Simulation summary

[HSE03] rock-salt SrS [Fm-3m]: calculated min. direct gap = 3.677 eV; vs measured: smallest direct gap 4.83 eV (NaCl structure, 2 K, at X)
[PBE] ZnSe, +2% (111) biaxial strain, out-of-plane dimension fixed: calculated min. direct gap = 0.927 eV; vs measured: unstrained ZnSe (zincblende, F-43m): band gap 2.7 eV (298 K)
[PBEsol] BeTe [F-43m]: calculated min. direct gap = 3.625 eV; vs measured: smallest direct gap 4.2 eV
[PBEsol] cubic Li2S, under 3 GPa: calculated min. direct gap = 4.545 eV
[PBEsol] GeSi3 [P-4m2, #115]: calculated min. direct gap = 0.530 eV
[PBE] ilmenite-type ZnSiO3: calculated min. direct gap = 4.113 eV
[HSE06@PBE] cubic BAs, under 12 GPa: calculated min. direct gap = 4.199 eV; vs measured: BAs (F-43m) at ambient pressure: smallest direct gap 4.12 eV (298 K, ellipsometry)
[HSE06] InAl2N3 [P3m1, #156], under biaxial strain of -3% in the (0001) plane: calculated min. direct gap = 2.163 eV
[PBE0@PBE] SiC [P3m1, #156]: calculated min. direct gap = 3.908 eV; vs measured: SiC (cubic, F-43m): smallest direct gap 6.0 eV (300 K)
[HSE06@PBE] Na2HgO2 [I4/mmm, #139], -4.5% (001) biaxial strain, out-of-plane dimension fixed: calculated min. direct gap = 2.997 eV
[HSE06] NbFeSb half-Heusler, under 6 GPa: calculated min. direct gap = 2.090 eV
[HSE06] Na2O [Fm-3m], -1% uniaxial strain along [001]: calculated min. direct gap = 3.420 eV